Computed values

formula & space group & system & functional & result \\
\hline
Sn$_{2}$Si$_{4}$C$_{5}$Ge & P3m1, No. 156 & (10-10) in-plane biaxial strain of +1.2% & r2SCAN meta-GGA & mean density of states in a window of roughly ±0.4 eV centred on E$_{F}$ 0.116 states/eV per atom; strain energy 4.256 meV atom⁻¹; mean in-plane stress (negative in compression) 4.184 GPa \\
CoPtNi$_{6}$Si$_{4}$ & Pm, No. 6 & +1.6% [010] uniaxial strain & DFT (PBE) & mean density of states in a window of roughly ±0.4 eV centred on E$_{F}$ 0.459 states/eV per atom; strain energy 1.734 meV atom⁻¹; axial stress under uniaxial loading (tensile positive) 2.997 GPa \\
Pt$_{2}$Ni$_{6}$GeSi$_{7}$ & Pm, No. 6 & (001) in-plane biaxial strain of -1% & r2SCAN meta-GGA & mean density of states in a window of roughly ±0.4 eV centred on E$_{F}$ 0.289 states/eV per atom; strain energy 2.548 meV atom⁻¹; mean in-plane stress (negative in compression) -3.090 GPa \\
Ag12Sn3Sb & Pmm2 & +1.5% uniaxial strain along [100] & MS2 & mean density of states in a window of roughly ±0.4 eV centred on E$_{F}$ 0.251 states/eV per atom \\